Q: What does HSE06+SOC give for electrons in the conduction band of trigonal HgGeS in P3m1, trigonal?
A: The maximum S²σ/τ at 300 K is 11 ×10¹⁰ W/(m K² s), the maximum S²σ/τ at 600 K is 28 ×10¹⁰ W/(m K² s) and the maximum S²σ/τ at 900 K is 51 ×10¹⁰ W/(m K² s).

Q: What does r²SCAN+SOC give for electrons in the conduction band of tetragonal Al4CON2 in I-42m, tetragonal?
A: The maximum PF/τ at 600 K with a Seebeck coefficient of at least 100 μV/K in magnitude is 7.5 ×10¹⁰ W/(m K² s) and the maximum PF/τ at 900 K with a Seebeck coefficient of at least 100 μV/K in magnitude is 16 ×10¹⁰ W/(m K² s).

Task: estimate the r²SCAN+SOC result for electrons in Mg2BN2Br in C2/c.
Answer: maximum S²σ/τ at 300 K 2.5 ×10¹⁰ W/(m K² s), maximum S²σ/τ at 600 K 6.8 ×10¹⁰ W/(m K² s) and maximum S²σ/τ at 900 K 12 ×10¹⁰ W/(m K² s)

Q: What does HSE06+SOC give for electrons in Ba3CaO4 in Amm2?
A: The maximum PF/τ at 300 K with a Seebeck coefficient of at least 100 μV/K in magnitude is 4.2 ×10¹⁰ W/(m K² s) and the maximum PF/τ at 600 K with a Seebeck coefficient of at least 100 μV/K in magnitude is 27 ×10¹⁰ W/(m K² s).

Task: estimate the r²SCAN+SOC result for electrons in the conduction band of monoclinic Sr3Ga2P4 in C2/c, monoclinic.
Answer: maximum S²σ/τ at 300 K 16 ×10¹⁰ W/(m K² s), maximum S²σ/τ at 600 K 33 ×10¹⁰ W/(m K² s) and maximum S²σ/τ at 900 K 43 ×10¹⁰ W/(m K² s)

Task: estimate the HSE06+SOC result for p-type carriers in rock salt SrO.
Answer: maximum S²σ/τ at 300 K 50 ×10¹⁰ W/(m K² s), maximum S²σ/τ at 600 K 120 ×10¹⁰ W/(m K² s) and maximum S²σ/τ at 900 K 160 ×10¹⁰ W/(m K² s)

Task: estimate the r²SCAN+SOC result for electrons in BaGa2O4 in Cc.
Answer: maximum S²σ/τ at 300 K 2.6 ×10¹⁰ W/(m K² s), maximum S²σ/τ at 600 K 7.2 ×10¹⁰ W/(m K² s) and maximum S²σ/τ at 900 K 13 ×10¹⁰ W/(m K² s)

Q: What does HSE06+SOC give for electrons in the conduction band of monoclinic ordered Ba0.5Sr0.5As3 in Cm, monoclinic?
A: The maximum PF/τ at 600 K with a Seebeck coefficient of at least 100 μV/K in magnitude is 20 ×10¹⁰ W/(m K² s) and the maximum PF/τ at 900 K with a Seebeck coefficient of at least 100 μV/K in magnitude is 44 ×10¹⁰ W/(m K² s).

Q: What does HSE06+SOC give for electrons in the conduction band of monoclinic SrZnAs2O7 in P21/c, monoclinic?
A: The maximum S²σ/τ at 300 K is 2.7 ×10¹⁰ W/(m K² s), the maximum S²σ/τ at 600 K is 7.7 ×10¹⁰ W/(m K² s) and the maximum S²σ/τ at 900 K is 14 ×10¹⁰ W/(m K² s).

Q: What does r²SCAN+SOC give for electrons in BaGa4O7 in C2/c?
A: The maximum S²σ/τ at 300 K is 2.5 ×10¹⁰ W/(m K² s), the maximum S²σ/τ at 600 K is 7.0 ×10¹⁰ W/(m K² s) and the maximum S²σ/τ at 900 K is 13 ×10¹⁰ W/(m K² s).

Q: What does HSE06+SOC give for electrons in the conduction band of monoclinic Ba3Ge2N2 in P21/m, monoclinic?
A: The maximum S²σ/τ at 300 K is 0.19 ×10¹⁰ W/(m K² s), the maximum S²σ/τ at 600 K is 0.87 ×10¹⁰ W/(m K² s) and the maximum S²σ/τ at 900 K is 2.2 ×10¹⁰ W/(m K² s).

Task: estimate the r²SCAN+SOC result for electrons in the conduction band of rhombohedral Ba4Ta2WO12 in R3m, rhombohedral.
Answer: maximum S²σ/τ at 300 K 4.8 ×10¹⁰ W/(m K² s), maximum S²σ/τ at 600 K 12 ×10¹⁰ W/(m K² s) and maximum S²σ/τ at 900 K 20 ×10¹⁰ W/(m K² s)